{"compound": "Cu2GeO3", "space_group": "No. 9", "method": "HSE06 + SOC", "S_undoped(900 K) with DOS scattering [μV/K]": -857}
{"compound": "In2GeS4", "space_group": "No. 62", "method": "HSE06 + SOC", "S_undoped(600 K) with DOS scattering [μV/K]": -1065}
{"compound": "Sr8Cu3In4N5", "space_group": "Immm", "method": "r2SCAN + SOC", "remark": "The undoped crystal's own electrons and holes change the coefficient by 10 μV/K or more up to 10²⁰ per cm³ at 300 K, up to 10²¹ at 600 K and up to 10²¹ at 900 K, and the second set's often at heavier doping and lower temperature too. Those values, of which some even have their sign reversed, hang on the overlap, and on giving electrons and holes the same relaxation time. r2SCAN can close a real gap", "S_undoped(900 K) with DOS scattering [μV/K]": -28}
{"compound": "Y3Rh9Sn3Si2", "space_group": "No. 189", "method": "r2SCAN + SOC", "remark": "The undoped crystal's own electrons and holes change the coefficient by 10 μV/K or more up to 10²¹ per cm³ at 300 K, up to 10²¹ at 600 K and up to 10²¹ at 900 K, and the second set's often at heavier doping and lower temperature too. Those values, of which some even have their sign reversed, hang on the overlap, and on giving electrons and holes the same relaxation time. HSE06 gives these bands no gap", "S_undoped(300 K) with DOS scattering [μV/K]": 18}
{"compound": "CaYCuTe2Se", "space_group": "No. 63", "method": "HSE06 + SOC", "S_undoped(900 K) with DOS scattering [μV/K]": 29}
{"compound": "Ge3Te2Se", "space_group": "C2/m", "method": "r2SCAN + SOC", "remark": "The undoped crystal's own electrons and holes change the coefficient by 10 μV/K or more up to 10¹⁸ per cm³ at 300 K, up to 10¹⁹ at 600 K and up to 10²⁰ at 900 K, and the second set's often at heavier doping and lower temperature too. Those values hang on the gap, and on giving electrons and holes the same relaxation time. r2SCAN usually makes a gap too narrow", "S_undoped(300 K) with DOS scattering [μV/K]": 154}
{"compound": "PbSnTe2", "space_group": "R3m", "method": "r2SCAN + SOC", "remark": "The undoped crystal's own electrons and holes change the coefficient by 10 μV/K or more up to 10¹⁹ per cm³ at 300 K, up to 10²⁰ at 600 K and up to 10²⁰ at 900 K, and the second set's often at heavier doping and lower temperature too. Those values, of which some even have their sign reversed, hang on the gap, and on giving electrons and holes the same relaxation time. r2SCAN usually makes a gap too narrow. HSE06 gives these bands a gap of 0.16 eV", "S_undoped(600 K) with DOS scattering [μV/K]": 0}
{"compound": "KNbS2", "space_group": "No. 194", "method": "HSE06 + SOC", "S_undoped(600 K) with DOS scattering [μV/K]": 938}
{"compound": "Ba2BiAlO6", "space_group": "No. 225", "method": "HSE06 + SOC", "S_undoped(900 K) with DOS scattering [μV/K]": -621}
{"compound": "MgTiN2", "space_group": "R-3m", "method": "HSE06 + SOC", "S_undoped(600 K) with DOS scattering [μV/K]": 87}
{"compound": "HfSiTe", "space_group": "P4/nmm", "method": "r2SCAN + SOC", "remark": "The undoped crystal's own electrons and holes change the coefficient by 10 μV/K or more up to 10²¹ per cm³ at 300 K, up to 10²¹ at 600 K and up to 10²¹ at 900 K, and the second set's often at heavier doping and lower temperature too. Those values, of which some even have their sign reversed, hang on the overlap, and on giving electrons and holes the same relaxation time. r2SCAN can close a real gap. HSE06 gives these bands no gap", "S_undoped(300 K) with DOS scattering [μV/K]": 4, "S_undoped(600 K) with DOS scattering [μV/K]": 6, "S_undoped(900 K) with DOS scattering [μV/K]": 9}
{"compound": "Ag4Bi2O5", "space_group": "Pnna", "method": "r2SCAN + SOC", "S_undoped(900 K) with DOS scattering [μV/K]": -952}
{"compound": "Pb2O3", "space_group": "No. 63", "method": "HSE06 + SOC", "S_undoped(900 K) with DOS scattering [μV/K]": -1027}
{"compound": "CdZn3O4", "space_group": "No. 156", "method": "r2SCAN + SOC", "remark": "The undoped crystal's own electrons and holes change the coefficient by 10 μV/K or more up to 10¹⁸ per cm³ at 600 K and up to 10¹⁹ at 900 K, and the second set's often at heavier doping and lower temperature too. Those values, of which some even have their sign reversed, hang on the gap, and on giving electrons and holes the same relaxation time. r2SCAN usually makes a gap too narrow. HSE06 gives these bands a gap of 1.70 eV", "S_undoped(300 K) with DOS scattering [μV/K]": -922}
{"compound": "LaZnSn", "space_group": "No. 194", "method": "r2SCAN + SOC", "remark": "The undoped crystal's own electrons and holes change the coefficient by 10 μV/K or more up to 10²⁰ per cm³ at 300 K, up to 10²¹ at 600 K and up to 10²¹ at 900 K, and the second set's often at heavier doping and lower temperature too. Those values, of which some even have their sign reversed, hang on the overlap, and on giving electrons and holes the same relaxation time. r2SCAN can close a real gap. HSE06 gives these bands no gap", "S_undoped(300 K) with DOS scattering [μV/K]": -3, "S_undoped(600 K) with DOS scattering [μV/K]": 3, "S_undoped(900 K) with DOS scattering [μV/K]": 8}
{"compound": "Ba2ZnBiP", "space_group": "No. 11", "method": "HSE06 + SOC", "S_undoped(300 K) with DOS scattering [μV/K]": 1056}